Calculated properties

GGA-PBEsol run on Sn₃GeSi₄C₈ (R3m) finished: mean electron mass = 0.32 electron masses
GGA-PBEsol run on Li₂CdCl₄ (Fd3̄m) finished: mean electron mass = 0.40 electron masses
GGA-PBE run on K₂Pb₂Si₂O₇ (P3̄) finished: mean electron mass = 0.56 electron masses
PBE+D3(BJ) run on CuI (P3m1), sheet, 2 layers finished: mean electron mass = 0.30 electron masses
r²SCAN+rVV10 run on GeSb₂SeTe₃ (R3m) finished: mean electron mass = 0.13 electron masses
vdW-DF-cx run on Hf₂ZrS₄Se₂ (C2/m), ultrathin sheet, 1 layer (remark: doubtful) finished: mean electron mass = 0.44 electron masses
GGA-PBEsol run on Ge₂BiSbS₅ (Cm) finished: mean electron mass = 0.15 electron masses
GGA-PBE run on Al₆As₅P (Cm) (remark: doubtful) finished: mean electron mass = 0.32 electron masses